DFT results

formula & symmetry & functional & remark & ΔH$_{mix}$ relative to CoRh$_2$CuAl$_8$ (Cmmm) and CoPt$_2$CuAl$_8$ (Cmmm) [meV per atom] \\
\hline
Al$_8$CuRhPtCo & No. 65 & AM05 & doubtful: it includes the strain energy of another functional's geometry & 3.671 \\